Simulation summary

A W-for-Si substitution in pyrite-type SiN2 (sublattice concentration 1/16) was studied in DFT-HSE06, where its calculated largest E_g near the Fermi energy equals 2.330 eV, its calculated gap between the highest occupied and lowest unoccupied levels equals 1.724 eV, its total magnetization of the cell equals 2 Bohr magnetons and its maximum site-projected spin moment equals 1.086 Bohr magnetons.
monoclinic Bi5SbSe3Te6 (space group No. 8) was studied in HSE12, where its calculated bandgap energy equals 0.81 eV.
A P-for-O substitution (next to 1 Ca, 1 O and 2 Zr) in orthorhombic Zr2CaTeO8 (space group No. 65) (12.5% P doping) was studied in DFT-HSE06, where its calculated largest E_g near the Fermi energy equals 0.851 eV, its calculated gap between the highest occupied and lowest unoccupied levels equals 0.000 eV, its total magnetization of the cell equals 1 Bohr magnetons and its maximum site-projected spin moment equals 0.380 Bohr magnetons.
Within r²SCAN+D3(BJ), a neutral vacancy on the W sublattice in tetragonal RuWTi2 (space group No. 123) (32 atoms/cell) is found to have a density of electronic states g(E) within roughly 0.4 eV on either side of the Fermi level of 0.853 states/eV per atom.
A Tl-for-Al substitution (site 1 of 3) in orthorhombic Al4Au3MgSr2 (space group No. 21) (sublattice concentration 1/12) was studied in r²SCAN-L, where its density of electronic states g(E) within roughly 0.4 eV on either side of the Fermi level equals 0.485 states/eV per atom.
Within DFT-PBEsol, orthorhombic CaCs2ICl3 (space group No. 71) (remark: doubtful: the cell and its end members may not have kept one structure) is found to have an energy of mixing ΔE_mix (reference states: Cs2CaI4 and Cs2CaCl4, both in space group I4/mmm) of 56.53 meV per atom.
Within r²SCAN+SOC, ThBrCl (space group P21/m) (remark: doubtful) is found to have a density of electronic states g(E) within roughly 0.2 eV on either side of the Fermi level of 0.407 states/eV per atom.
A neutral Te vacancy (next to 1 Ga and 2 In) in InGa3Se4Te2 (space group Cm) (30-atom cell, from the pure elements) was studied in DFT-r2SCAN, where its defect formation energy equals 1.65 eV.
Within BEEF-vdW, the (100) face of orthorhombic Zn5AuCa6 (space group No. 65) (slab thickness = 7.7 Å) (remark: doubtful: it includes the strain energy of another functional's geometry) is found to have a surface energy σ of 0.71 J m-2.
The (100) face of orthorhombic dititanium carbide (space group No. 62) (slab thickness = 9.9 Å) was studied in BEEF-vdW, where its calculated bandgap energy equals 0.00 eV.
Within DFT-HSE06, a film, in (11-20) orientation, of Ca2SF2 (about 10 Å thick, orientation given in the ordered crystal's axes, with strontium in place of the outermost calcium) is found to have a conduction band minimum below the vacuum level of 1.05 eV.
monoclinic PbSnSr4S6 (space group No. 5) was studied in DFT-PBEsol, where its calculated bandgap energy equals 2.06 eV.
The (101) face of tetragonal Ga2Ir3Fe (space group No. 123) (slab thickness = 5.7 Å) was studied in DFT-PBEsol, where its density of electronic states g(E) within roughly 0.2 eV on either side of the Fermi level equals 0.552 states/eV per atom, its spin polarization ratio near the Fermi energy equals -19.06 % and its maximum site-projected spin moment equals 3.043 Bohr magnetons.
Within DFT (LDA), tetragonal YGeS (space group No. 139) is found to have a density of electronic states g(E) within roughly 0.2 eV on either side of the Fermi level of 0.345 states/eV per atom.
Within MS0, tetragonal WCr3Ag2Sc2O16 (space group No. 115) is found to have a calculated bandgap energy of 1.37 eV.
A Zr-for-Sc substitution in tetragonal InPt2ScSr (space group No. 119) (sublattice concentration 1/5) was studied in DFT-r2SCAN, where its density of electronic states g(E) within roughly 0.4 eV on either side of the Fermi level equals 0.640 states/eV per atom.